Computed values

Si-Si bond oxidation of SiF3-SiF3 (silicon cluster model) by H2O2 in aqueous solution, explicit solvation by 3 extra waters, 1 molar etchant, oxidation in more than one elementary step / ωB97M-V/SMD//B3LYP-D4 (remark: this method missed its lab check; no saddle was found, so a constrained structure stands in for it) / Gibbs energy of the sixth transition state relative to the separated reactants (Si-O breaks, 25 °C) -0.2 kJ/mol